## Mg2Ga2S5, sheet, two layers, turned 180°, S over S
r2SCAN+D4 results
interlayer binding energy of the bilayer: 0.146 J/m^2

## MnCu₅ in Amm2
PBEsol results
remark: not the ground state
formation energy: 0.11 eV atom⁻¹

## Rb₂MnBr₂Cl₂ in I4/mmm, superlattice, 1/1 stacking
PBEsol results
remark: not the ground state
volume per atom: 30.1 Å3/atom

## Co₂Ni₃Pt₃Al₄ in Pc, superlattice, 2/2 stacking
r²SCAN results
remark: doubtful: it includes the strain energy of another functional's geometry
formation energy: -0.47 eV atom⁻¹

## Ta₂Zr₂In₂AlGa in P4mm, superlattice, 1/1 stacking
WC results
D(E) averaged from about 0.4 eV below to about 0.4 eV above E_F: 0.516 states/eV per atom

## FeCo4ZnGa2 in P4/mmm
HISS results
calculated E_gap: 0.00 eV

## HfTiC in R3̄m, superlattice, 2/2 stacking
r²SCAN results
volume per atom: 15.0 Å3/atom

## BaSrMg₂P₂H₂ in P3m1, superlattice, 1/1 stacking
PET-OMat-S (machine-learned potential) results
formation energy: -0.79 eV atom⁻¹

## D019 Ni₃Sn
HSE06 results
D(E) averaged from about 0.4 eV below to about 0.4 eV above E_F: 0.370 states/eV per atom

## TaNi3Al2 in P4/mmm
PET-OMat-S (machine-learned potential) results
volume per atom: 12.8 Å3/atom

## ScGaNb₂O₈ in P2, superlattice, 1/1 stacking
MACE-MPA-0 (machine-learned potential) results
G_H: 59.15 GPa
polycrystalline Young's modulus (Hill): 158.7 GPa
ω_max(Γ) of the simulation cell: 781.5 1/cm
Poisson's ratio (Hill): 0.342
aggregate compressional wave velocity V_P: 6.938 km s⁻¹
v_t (polycrystal): 3.402 km s⁻¹

## NbWS4 in R-3m, 1 + 1 superlattice
PBEsol+DMFT results
largest screened d-shell local moment in the paramagnetic phase: 0.115 Bohr magnetons
largest instantaneous d-shell moment m_inst: 1.669 Bohr magnetons
quasiparticle mass enhancement factor m*/m_b: 1.051